Computed values

| Compound | Functional | Remark | Result | experiment |
|---|---|---|---|---|
| Ge/In0.6875Al0.3125P on Ge(110) | HSE06 + SOC | - | barrier height for holes going from Ge to In₀.₆₈₇₅Al₀.₃₁₂₅P 1.064 eV; calculated band gap of Ge 0.716 eV; calculated band gap of In₀.₆₈₇₅Al₀.₃₁₂₅P 2.003 eV | - |
| β-AlGaO₃/β-Al₁.₅In₀.₂₅Ga₀.₂₅O₃, (001) orientation, at the in-plane lattice constant of β-Ga₂O₃ | a dielectric-dependent hybrid + SOC | this method failed a lab check: barrier for holes | barrier height for holes going from β-AlGaO₃ to β-Al₁.₅In₀.₂₅Ga₀.₂₅O₃ 0.174 eV | - |
| monoclinic InGa₃N₄(010) [wurtzite (11-20)] covered by TaN(10-10) [P-62m] | r²SCAN+rVV10 with HSE06 band edges | this method failed a lab check: a barrier's change between two metals on one substrate | Schottky barrier Φn 0.01 eV; Schottky barrier Φp 2.18 eV | - |
| HfO₂(011) [Pbca] covered by fcc Au(111) | r²SCAN+rVV10 with HSE06 band edges | this method failed a lab check: a barrier's change between two metals on one substrate | Schottky barrier Φn 3.20 eV; Schottky barrier Φp 2.81 eV | Au on HfO2: Schottky barrier for electrons = 3.7 eV (ALD film on (100) Si, internal photoemission) |
| KNbO₃/La₀.₅Bi₀.₅ScO₃, (001) orientation, at the in-plane lattice constant of PrScO₃ | a dielectric-dependent hybrid + SOC | - | barrier height for holes going from KNbO₃ to La₀.₅Bi₀.₅ScO₃ -0.637 eV; calculated band gap of KNbO₃ 2.821 eV; calculated band gap of La₀.₅Bi₀.₅ScO₃ 3.840 eV | - |
| Be₃Ta on top of amorphous HfO₂ | r²SCAN with HSE06 band edges | a learned potential made the glass; doubtful | Schottky barrier Φp 4.26 eV | - |
| amorphous CaHfO3 on Si | r²SCAN with hybrid band edges | a learned potential made the glass; this method failed its lab check | barrier height for electrons going from Si to CaHfO₃ 1.688 eV; barrier height for holes going from Si to CaHfO₃ 3.138 eV | - |
| amorphous SiO₀.₄₄N₁.₀₄ on Si | dielectric-dependent PBE0 | a learned potential made the glass; this method failed its lab check | calculated electronic band gap of the insulating layer 5.788 eV | - |
| PtSe₂ monolayer/Cd(0001) interface | r²SCAN+rVV10 with HSE06 band edges | this method failed a lab check: a barrier's change between two contacts, against spectra | Schottky barrier Φn 0.554 eV; Schottky barrier Φp 1.187 eV | - |
| Si(110) contacted by Zr₅Si₃, with N segregation | r2SCAN | - | interfacial energy γ 0.17 J/m² | - |
| orthorhombic BaPdS₂(110)/rhombohedral RbSmO₂(0001) heterojunction | r²SCAN+rVV10 with HSE06 band edges | 4f levels left out | barrier height for holes going from BaPdS₂ to RbSmO₂ -0.23 eV; barrier height for electrons going from RbSmO₂ to BaPdS₂ -3.91 eV | - |
| Ta(110) coating on SiC(10−10) (4H type) | r²SCAN+rVV10 with HSE06 band edges | - | Schottky barrier Φn 1.53 eV | Ta on SiC (4H): Schottky barrier for electrons = 1.1 eV (film, (0001) face, n-type, I-V) |